DFT results

- palladium tin selenide (PdSnSe3) [No. 12]: r2SCAN+rVV10 computed SOC-corrected minimum direct gap 1.09 eV
- CdZnTe2 [R3m]: r2SCAN+rVV10 computed SOC-corrected minimum direct gap 0.97 eV
- magnesium mercury selenide (Mg3HgSe4) [No. 31]: r2SCAN+rVV10 computed SOC-corrected minimum direct gap 2.00 eV
- bismuth oxide (Bi3O5) [No. 2]: r²SCAN computed SOC-corrected minimum direct gap 1.60 eV